DFT results

formula	symmetry	method	N(E) within ~0.4 eV of EF [states/eV per atom]
hexagonal GaTi2Ge	P63/mmc, #194	DFT (LDA)	0.697